{"formula": "scandium aluminate perovskite", "case": "titanium replacing scandium, sublattice concentration 1/8", "xc": "BEEF-vdW", "total spin magnetic moment of the cell [Bohr magnetons]": 0.999, "largest local magnetic moment (spin contribution) [Bohr magnetons]": 0.878}
{"formula": "Ba₄P₂S", "sg": "I4₁/amd", "case": "neutral fluorine in an interstitial position, supercell size: 28 atoms", "xc": "DFT-PBEsol", "total spin magnetic moment of the cell [Bohr magnetons]": 0.934}
{"formula": "Ga7AlP6As2", "sg": "Cmm2", "case": "neutral P vacancy (site 3 of 3), 32-atom cell", "xc": "DFT (LDA)", "remark": "doubtful", "total spin magnetic moment of the cell [Bohr magnetons]": 0.000, "largest local magnetic moment (spin contribution) [Bohr magnetons]": 0.000}
{"formula": "Al₂PAs", "sg": "R3m", "case": "neutral arsenic vacancy (site 1 of 4), supercell size: 48 atoms", "xc": "DFT-PBEsol", "remark": "doubtful: the moment doesn't fit the electron count, so bands are partly filled on this k-mesh", "total spin magnetic moment of the cell [Bohr magnetons]": 0.763, "largest local magnetic moment (spin contribution) [Bohr magnetons]": 0.059}
{"formula": "AlB₄P₃As₂", "sg": "R3m", "case": "germanium replacing phosphorus (site 1 of 3), sublattice concentration 1/12", "xc": "AM05", "remark": "doubtful", "total spin magnetic moment of the cell [Bohr magnetons]": 0.343, "largest local magnetic moment (spin contribution) [Bohr magnetons]": 0.022}
{"formula": "ZnBa₂O₂Cl₂", "sg": "C2/m", "case": "antimony replacing zinc, sublattice concentration 1/6", "xc": "PBEsol+D3(BJ)", "total spin magnetic moment of the cell [Bohr magnetons]": 1.003, "largest local magnetic moment (spin contribution) [Bohr magnetons]": 0.282}
{"formula": "scheelite-type scandium vanadate", "sg": "I4₁/a", "case": "lead replacing vanadium, sublattice concentration 1/4", "xc": "MS-B86bl", "total spin magnetic moment of the cell [Bohr magnetons]": 1, "largest local magnetic moment (spin contribution) [Bohr magnetons]": 0.198}
{"formula": "ZnIrBa₂O₆", "sg": "Fm3̄m", "case": "sulfur replacing oxygen, 4.17% S doping", "xc": "DFT (r2SCAN)", "remark": "not the ground state", "total spin magnetic moment of the cell [Bohr magnetons]": 11.98, "largest local magnetic moment (spin contribution) [Bohr magnetons]": 1.302}
{"formula": "L12 Pd₃Fe", "case": "rhodium replacing palladium, sublattice concentration 1/24", "xc": "DFT-PBEsol", "remark": "doubtful", "total spin magnetic moment of the cell [Bohr magnetons]": 34.11}
{"formula": "potassium tantalate", "sg": "Pm3̄m", "case": "lithium replacing tantalum, sublattice concentration 1/8", "xc": "DFT-PBEsol", "total spin magnetic moment of the cell [Bohr magnetons]": 3.999, "largest local magnetic moment (spin contribution) [Bohr magnetons]": 0.365}
{"formula": "Cd3Zn4O7", "sg": "Cm", "case": "Mn substituting for Zn (site 3 of 4), 1 in 12", "xc": "DFT (LDA)", "total spin magnetic moment of the cell [Bohr magnetons]": 4.92, "largest local magnetic moment (spin contribution) [Bohr magnetons]": 4.525}
{"formula": "Al₃Ga₄P₂As₅", "sg": "Cm", "case": "neutral arsenic vacancy (site 5 of 5), supercell size: 42 atoms", "xc": "DFT-PBEsol", "total spin magnetic moment of the cell [Bohr magnetons]": 1, "largest local magnetic moment (spin contribution) [Bohr magnetons]": 0.128}